Sn3Si5 (space group No. 215), under 2 GPa by DFT (PBEsol) (remark: doubtful) -> CBM effective mass 0.29 m0
CdAg (space group Pm-3m) by DFT (r2SCAN) -> elastic constant C44 52.32 GPa, Poisson's ratio (Hill) 0.391
Sn2NiAg5 (space group No. 25), -1% uniaxial deformation along [100] by DFT (LDA) (remark: doubtful) -> strain energy 0.555 meV atom⁻¹
Ni3Pt2Co (space group No. 8), biaxial ε∥ = +2.4%, (100) plane by MACE-MPA-0 (machine-learned potential) -> volume per atom 13.0 Å³/atom
SrZrGaSb (space group Amm2), +2% uniaxial strain along [100], other dimensions held by SevenNet-0 (machine-learned potential) (remark: doubtful: it relaxed to a cell whose proportions differ from the given one's by over 8%) -> strain energy 2.664 meV atom⁻¹, uniaxial tensile stress (negative in compression) 1.485 GPa
HfGe2TiO8 (space group No. 25), +3% uniaxial deformation along [010] by PET-OMat-S+D3(BJ) (machine-learned potential) -> strain energy 5.150 meV atom⁻¹, uniaxial tensile stress (negative in compression) 4.963 GPa
SnPt3 (space group No. 221), at the lattice parameters of Ti3Sn by revPBE -> density of electronic states g(E) within roughly 0.2 eV on either side of the Fermi level 0.307 states/eV per atom, mean Fermi velocity ⟨vF⟩ 2.708 10⁵ m/s
Si3Ge3N8 (space group R3) by DFT (PBEsol) -> unit cell dimension a 9.409 angstrom, unit cell dimension c 5.778 angstrom, calculated density 4.658 g/cm^3, mean NN distance 1.771 angstrom, smallest first-neighbour distance of silicon 1.738 angstrom, first-shell Si bond distance (max.) 1.793 angstrom